Calculated properties

At the hybrid DFT (HSE06) level, the inner-shell 2p3/2 electrons of Si atoms in GeSi7O16 [P3_121] shows a core-level binding energy referenced to the VBM of 98.76 eV.

According to r2SCAN+rVV10, CrSnSe3 [P2_1/m] (600 K) (remark: metallic, and in good metals electrons carry most of the heat; the lattice part leaves out scattering by electrons, so may be too high) has a phonon thermal conductivity of 1.8 W/m-K, a κ_lat without phonon-isotope scattering of 1.9 W/m-K, a phonon thermal conductivity for a grain size of 100 nm of 1.4 W/m-K, a lattice component of thermal diffusivity of 1.1 mm²/s, a CV per unit volume of 1.75 MJ/(m³ K) and an anharmonic phonon linewidth as a percentage of phonon frequency (weighted by heat capacity) of 3.2.

At the hybrid DFT (HSE06) level, CaCu2S2 [P-3m1] shows a clamped-ion dielectric permittivity ε(∞) of 6.42, a real part of the refractive index of 2.53, a refractive index anisotropy (Δn) of 0.043, an optical reflectivity at photon energies below Eg of 0.188 and an αe of 13.1 Å³ per formula unit.

At the r2SCAN with spin–orbit coupling level, CaGaN [P4/nmm] (remark: The undoped crystal's own electrons and holes change the coefficient by 10 μV/K or more up to 10²¹ per cm³ at 300 K, up to 10²¹ at 600 K and up to 10²¹ at 900 K, and the second set's often at heavier doping and lower temperature too. Those values, of which some even have their sign reversed, hang on the overlap, and on giving electrons and holes the same relaxation time. r2SCAN can close a real gap. HSE06 gives these bands no gap) shows an intrinsic carrier concentration ni at T = 300 K of 3.2e+21 per cm³, an intrinsic carrier concentration ni at T = 600 K of 3.2e+21 per cm³ and an intrinsic carrier concentration ni at T = 900 K of 3.2e+21 per cm³.